WC gives the (100) surface of IrSiTe (P21/c) (17.3 Å film) an E_vac − E_CBM of 4.66 eV.
r2SCAN meta-GGA gives the Sc4O5(001) surface (I4/m, No. 87) (t_film = 4.3 Å) an E_vac − E_CBM of 2.59 eV.